DFT results

Crystal, Case, Functional, Remark, Energetically favoured charge state with E_F at the top of the GaN valence band [e], Lowest-energy charge state with the Fermi level at the GaN CBM [e]
an O vacancy near the interface of Al2O3 on GaN(0001), "1.1 Å into the amorphous Al2O3 from interface 2, the N face, (000-1), of GaN against Al2O3, at a site bonded to 3 Al", TASK, one site in one model; shallow levels aren't counted; a nearby site is lower; a lower state of another sort isn't counted; the defect moves or rebonds away from this site; a lower structure may be missing, 2, 0.00